DFT results

[r2SCAN] interstitial Ca atom in sp²-bonded a-BN, defect charge 0, ensemble average over cells (remark: the glass is a bond-switching model; the guest binds to a flaw of the glass in some cells): distortion energy of the amorphous matrix in the initial state of migration = 1.55 eV
[r2SCAN] additional aluminum atom in the amorphous Ta2O5 matrix, defect charge +3, ensemble average over cells (remark: a learned potential made the glass): host strain energy at the saddle point of the hop = 6.00 eV